crystal & space group & theory & energy above hull [meV/atom] & cohesive energy [eV/atom] & density [g/cm³] & formation energy with spin-orbit coupling [eV/atom] \\
\hline
Na3WH8 & I-42m & r2SCAN meta-GGA & 6 & 2.71 & 3.48 & -0.219 \\